DFT results

compound, case, method, remark, piezoelectric tensor component e31 [C/m²], piezoelectric tensor component e32 [C/m²], piezoelectric tensor component e15 [C/m²], piezoelectric tensor component e24 [C/m²]
polar orthorhombic (Pca21) Hf0.25Zr0.75O2 with Sc on 12.5% of the cation sites and compensating vacancies on 3.12% of the O sites, "cell and ions relaxed to zero stress, single Zr21Hf7Sc4O62 SQS cell, single-domain state, 1 along the long axis, 3 along P measured from the fluorite phase", GGA-PBEsol, not checked against measurements, 1.23, -1.42, 0.09, 0.86
polar o-HfO2 co-doped on the cation sublattice with Al (9.38%) and V (9.38%), "cell and ions relaxed to zero stress, single Hf26Al3V3O64 SQS cell, single-domain state, 1 along the long axis, 3 along P measured from the fluorite phase", GGA-PBEsol, not checked against measurements, -2.92, -1.89, -1.14, 0.57